Simulation summary

Within r²SCAN-L, monoclinic AlRbS<sub>2</sub> (space group C2/c, #15) is found to have a conduction-band effective mass of 0.35 m_e.